DFT results

Formula; Symmetry; Functional; Enthalpy of formation [eV/atom]
La3Y2Sn3; P63/mcm; DFT (r2SCAN); -0.8
Zr10MoBi5; I422; DFT (r2SCAN); -0.4
Sr6Sn2NSe; Fm-3m; r2SCAN+rVV10; -1.0
Sr2Ni2In; C2/c; DFT (r2SCAN); -0.2
TiPo; P63/mmc; DFT (r2SCAN); -0.4
Pd7AgSb2; I4/mmm; DFT (r2SCAN); -0.3
Sc6CrRh5; Immm; DFT (r2SCAN); -0.9
Sr3YSn12; P4/mmm; DFT (r2SCAN); -0.4
Ba3Fe10SnO20; C2/m; r2SCAN+U; -2.0
ScRhAuZn; F-43m; DFT (r2SCAN); -0.7
InPuF6; Fm-3m; r2SCAN+U; -3.4
RbCdNiCl6; C2; r2SCAN+U+rVV10; -1.2
ScBe3As3; R-3; DFT (r2SCAN); -0.6
NbMnCoAl; F-43m; DFT (r2SCAN); -0.2
Rb3Sm3US8; R-3m; r2SCAN+rVV10; -2.1
V3MnRh6; P21/m; DFT (r2SCAN); -0.4
IrInSn2; Cmcm; DFT (r2SCAN); -0.2
α-ZrMo2O8; -; r2SCAN+rVV10; -2.5
RbZnRhF6; Imma; DFT (r2SCAN); -2.4
Ba3Al2Sn2; Immm; DFT (r2SCAN); -0.6
Sc2MoMn3; C2/m; DFT (r2SCAN); 0.0
Na2MnGeSe4; I-4; r2SCAN+rVV10; -0.9
LiMnAlH6; P21/c; DFT (r2SCAN); -0.1
C12H26Br2CaN6O8; P-1; r2SCAN+rVV10; -0.6
LaAg8In3; P3m1; DFT (r2SCAN); -0.1
Mo2Fe3Ni; P63/mmc; DFT (r2SCAN); 0.1
La3UO6Cl3; P63/m; DFT (r2SCAN); -3.5
Zr9Mo4Ru; P63/mmc; DFT (r2SCAN); -0.1
Rb2YPuTe4; P2/m; r2SCAN+rVV10; -1.6
Pa2PuO7; R-3m; DFT (r2SCAN); -3.8
δ-Ti3Hg; -; DFT (r2SCAN); -0.1
Ti2AuGa3; Imm2; DFT (r2SCAN); -0.4